Simulation summary

AlSb (F-43m) with 6.25% of the Sb atoms replaced by C (1.1×10²¹ cm⁻³), periodic array of neutral dopants, at the undoped r2SCAN+rVV10 lattice, no spin-orbit coupling; r2SCAN (remark: not checked against measurements); no. of itinerant holes per dopant atom 1
InAlP2 (P-4m2) with Be on 3.12% of the In sites (3.4×10²⁰ cm⁻³), ordered alloy, periodic array of neutral dopants, at the undoped r2SCAN lattice, no spin-orbit coupling; LAK on r2SCAN geometries (remark: not checked against measurements); no. of itinerant holes per dopant atom 1
GaAs (space group F-43m) doped with 6.9×10²⁰ cm⁻³ Ca occupying 3.12% of the Ga sublattice, periodic array of neutral dopants, at the undoped r2SCAN lattice, no spin-orbit coupling; LAK on r2SCAN geometries (remark: not checked against measurements); no. of itinerant holes per dopant atom 1
GaP (F-43m) with 6.25% of the P atoms replaced by Ge (1.5×10²¹ cm⁻³), periodic array of neutral dopants, at the undoped r2SCAN lattice, no spin-orbit coupling; LAK on r2SCAN geometries (remark: not checked against measurements); no. of itinerant holes per dopant atom 1
GaAlAs2 (P-4m2) with Zn on 6.25% of the Al sites (6.8×10²⁰ cm⁻³), ordered alloy, periodic array of neutral dopants, at the undoped r2SCAN lattice, no spin-orbit coupling; TASK on r2SCAN geometries (remark: not checked against measurements); no. of itinerant holes per dopant atom 1
AlP (space group F-43m) doped with 7.6×10²⁰ cm⁻³ Mg occupying 3.12% of the Al sublattice, periodic array of neutral dopants, at the undoped r2SCAN lattice, no spin-orbit coupling; LAK on r2SCAN geometries (remark: not checked against measurements); no. of itinerant holes per dopant atom 1
cubic BN (F-43m) with a 3.12% C fraction on the N sublattice (2.7×10²¹ cm⁻³), periodic array of neutral dopants, at the undoped r2SCAN lattice, site symmetry -43m, no spin-orbit coupling; r2SCAN (remark: not checked against measurements; another form is close in energy, and other methods may prefer it); no. of itinerant holes per dopant atom 1
AlP (space group F-43m) doped with 7.6×10²⁰ cm⁻³ C occupying 3.12% of the P sublattice, periodic array of neutral dopants, at the undoped r2SCAN lattice, no spin-orbit coupling; HSE06 on r2SCAN geometries (remark: not checked against measurements); no. of itinerant holes per dopant atom 1; theoretical host bandgap before doping 2.285 eV
CdTe (F-43m) with Na on 3.12% of the Cd sites (4.5×10²⁰ cm⁻³), periodic array of neutral dopants, at the undoped r2SCAN+rVV10 lattice, no spin-orbit coupling; r2SCAN (remark: not checked against measurements); no. of itinerant holes per dopant atom 1
CdTe (space group F-43m) doped with 2.3×10²⁰ cm⁻³ As occupying 1.56% of the Te sublattice, periodic array of neutral dopants, at the undoped r2SCAN+rVV10 lattice, no spin-orbit coupling; TASK on r2SCAN geometries (remark: not checked against measurements); no. of itinerant holes per dopant atom 1
CdTe (space group F-43m) doped with 2.3×10²⁰ cm⁻³ P occupying 1.56% of the Te sublattice, periodic array of neutral dopants, at the undoped r2SCAN+rVV10 lattice, no spin-orbit coupling; r2SCAN (remark: not checked against measurements); no. of itinerant holes per dopant atom 1
γ-InSe (R3m) with Zn on 3.12% of the In sites (5.3×10²⁰ cm⁻³), bulk layered crystal, periodic array of neutral dopants, site beside 3 Se and 1 In (in its layer's lower half, along z), at the undoped r2SCAN+rVV10 lattice, site symmetry 3m, no spin-orbit coupling; LAK on r2SCAN+rVV10 geometries (remark: not checked against measurements; another form is close in energy, and other methods may prefer it); no. of itinerant holes per dopant atom 1
CdTe (F-43m) with P on 3.12% of the Te sites (4.5×10²⁰ cm⁻³), periodic array of neutral dopants, at the undoped r2SCAN+rVV10 lattice, no spin-orbit coupling; HSE06 on r2SCAN geometries (remark: not checked against measurements); no. of itinerant holes per dopant atom 1; theoretical host bandgap before doping 1.543 eV
BAs (F-43m) with 6.25% of the As atoms replaced by Ge (2.3×10²¹ cm⁻³), periodic array of neutral dopants, at the undoped r2SCAN lattice, no spin-orbit coupling; r2SCAN (remark: not checked against measurements); no. of itinerant holes per dopant atom 1
AlSb (space group F-43m) doped with 2.7×10²⁰ cm⁻³ Zn occupying 1.56% of the Al sublattice, periodic array of neutral dopants, at the undoped r2SCAN+rVV10 lattice, no spin-orbit coupling; r2SCAN (remark: not checked against measurements); no. of itinerant holes per dopant atom 1
Si (Fd-3m) with In on 0.781% of the Si sites (3.9×10²⁰ cm⁻³), periodic array of neutral dopants, at the undoped r2SCAN lattice, no spin-orbit coupling; TASK on r2SCAN geometries (remark: not checked against measurements); no. of itinerant holes per dopant atom 1